interstitial O in amorphous InGaZnO4 of low density (5.53 g/cm³) (at a site where it rests at charge 0 as a peroxide ion, with O bonded to Zn at 1.98 Å, In at 2.17 Å, and O bonded to Ga at 1.99 Å, Zn at 2.05 Å, In at 2.57 Å) was studied in HISS (remark: a learned potential made the glass; not checked against measurements, and a related check on crystals missed; a single hole may be bound too weakly; one site in one model), where its effective correlation energy U_eff equals -1.48 eV.